1. wurtzite GaN with Sc on 8.33% of the cation sites, (0001) film at +3% biaxial strain, one quasi-random Ga44Sc4N48 cell, single domain: r2SCAN (remark: not checked against measurements) C11 290 GPa, C12 94 GPa, C13 92 GPa, C33 291 GPa, C44 97 GPa
2. polar orthorhombic (Pca21) ZrO2 with In on 3.12% of the cation sites and Ta on 3.12% of the cation sites, stress-free, one quasi-random Zr30InTaO64 cell, single domain, axis 1 the long one and 3 along the polarization as counted from fluorite: LDA (remark: not checked against measurements) C11 396 GPa, C22 390 GPa, C33 370 GPa, C23 133 GPa, C13 126 GPa, C12 163 GPa
3. wurtzite GaN with Ca on 25% of the cation sites and Ge on 25% of the cation sites, stress-free, one quasi-random Ga24Ca12Ge12N48 cell, single domain: HSE06 (remark: not checked against measurements) C11 238 GPa, C12 114 GPa, C13 100 GPa, C33 245 GPa, C44 71 GPa
4. polar Pca2₁ phase of HfO2 with 12.5 cat.% Ce, one Hf28Ce4O64 quasi-random supercell as a single-domain (111) film, equibiaxial strain of -2%, Voigt axes set with 1 on the long axis and 3 on the polarization vector counted from the fluorite structure: LDA (remark: not checked against measurements) C11 429 GPa, C22 416 GPa, C33 400 GPa, C23 158 GPa, C13 161 GPa, C12 189 GPa
5. wurtzite GaN doped with 25% Gd on the cation sites, fully relaxed, single Ga36Gd12N48 SQS, single domain: HSE06 (remark: not checked against measurements) C11 257 GPa, C12 123 GPa, C13 111 GPa, C33 254 GPa, C44 70 GPa
6. polar orthorhombic (Pca21) Hf0.5Zr0.5O2 with N on 3.12% of the anion sites and compensating vacancies on 1.56% of the O sites, (001) film at +2% biaxial strain, one quasi-random Hf16Zr16O61N2 cell, single domain, axis 1 the long one and 3 along the polarization as counted from fluorite: r2SCAN (remark: not checked against measurements) C11 242 GPa, C22 365 GPa, C33 367 GPa, C23 112 GPa, C13 69 GPa, C12 71 GPa
7. AlN in the wurtzite structure, coherently strained (0001) film, -2% biaxial, one polarization domain: r2SCAN (remark: not checked against measurements) C11 447 GPa, C12 169 GPa, C13 108 GPa, C33 443 GPa, C44 115 GPa
8. Sr-doped polar orthorhombic ZrO2 (Pca2₁) with Sr on 3.12% of cation sites and charge-compensating vacancies on 1.56% of O sites, one Zr31SrO63 quasi-random supercell as a single-domain (001) film, equibiaxial strain of 0%, Voigt axes set with 1 on the long axis and 3 on the polarization vector counted from the fluorite structure: PBEsol (remark: not checked against measurements) C11 348 GPa, C22 352 GPa, C33 349 GPa, C23 119 GPa, C13 110 GPa, C12 139 GPa
9. w-AlN with 6.25% Hf and 2.08% compensating vacancies on the cation sublattice, (0001)-oriented film at -3% biaxial strain, single Al44Hf3N48 special quasirandom structure, monodomain: r²SCAN+rVV10 (remark: not checked against measurements) C11 420 GPa, C12 182 GPa, C13 116 GPa, C33 414 GPa, C44 95 GPa
10. polar Pca2₁ phase of HfO2 with 3.12 cat.% Ce, mechanically free, single Hf31CeO64 SQS, monodomain, long axis as 1, polarization as 3, sign of P taken from the fluorite reference: PBEsol (remark: not checked against measurements) C11 386 GPa, C22 396 GPa, C33 385 GPa, C23 132 GPa, C13 119 GPa, C12 153 GPa
11. polar orthorhombic (Pca21) Hf0.5Zr0.5O2 with Lu on 6.25% of the cation sites and Ta on 6.25% of the cation sites, stress-free, one quasi-random Hf14Zr14Lu2Ta2O64 cell, single domain, axis 1 the long one and 3 along the polarization as counted from fluorite: r²SCAN+rVV10 (remark: not checked against measurements) C11 386 GPa, C22 398 GPa, C33 385 GPa, C23 130 GPa, C13 114 GPa, C12 150 GPa
12. wurtzite AlN with Gd on 8.33% of the cation sites, (0001) film at -2% biaxial strain, one quasi-random Al44Gd4N48 cell, single domain: PBEsol (remark: not checked against measurements) C11 356 GPa, C12 158 GPa, C13 119 GPa, C33 352 GPa, C44 87 GPa